compound	case	theory	remark	log₁₀ of the barrier-crossing rate (s⁻¹ per free site) from the gas phase at 25 °C and 1 Torr	log₁₀ of the barrier-crossing rate (s⁻¹ per free site) from the gas phase at 250 °C and 1 Torr	log₁₀ of the barrier-crossing rate (s⁻¹ per free site) from the gas phase at 600 °C and 1 Torr	log10 of the rate constant in s⁻¹ for passage from the adsorbed state through the TS at 25 °C	log10 of the rate constant in s⁻¹ for passage from the adsorbed state through the TS at 250 °C	log10 of the rate constant in s⁻¹ for passage from the adsorbed state through the TS at 600 °C
Ge(111):H (1 H per top Ge)	etch step (*Ge)GeHF2 + HCl(g) → *GeH + GeHClF2(g) (HCl breaking the last Ge-Ge back bond), 1.25 nm² cell	transition-state theory on HSE06-D3(BJ)//r2SCAN+rVV10 with a ωB97M-V cluster correction	r2SCAN+rVV10 missed its lab check on barriers	-23.7	-12.2	-6.0	-18.5	-5.4	1.6